Q: What does r2SCAN+rVV10 give for the band of the Hf-O stretch of OH bonded to Hf (mixed with the bend of OH bonded to Hf; the 2nd highest in wavenumber of 3 such; one mode per cell) at the reacting site before the step Hf-O-H* + InMe3 → Hf-O-InMe2* + CH4 (earlier: HfCl4 binds at O-H and loses Cl as HCl, then H2O replaces the grafted group's Cl with OH, releasing HCl (three times)) on (101)-oriented alpha-cristobalite SiO$_2$ with 4.9 Q3 Si-OH surface sites per nm² (1.6 nm² supercell)?
A: The mean internuclear distance r of the bonds taking part in the stretch is 1.987 Å and the bond-projected interatomic force constant in Cartesian coordinates is 17.2 eV/Å².